| Compound | System | Functional | Remark | Et − EV (+2/+1, m-HfO₂) [eV] |
|---|---|---|---|---|
| O vacancy plus H close to the interface between monoclinic-phase HfO₂(001) and amorphous SiO₂ | 0.8 Å into the monoclinic HfO2 from interface 2 | r2SCAN | one site in one model; a metastable level in HSE06; the passivant doesn't stay bonded at the defect; includes a wider rearrangement of the stack; the same calculation in HSE06 missed its lab check | 1.35 |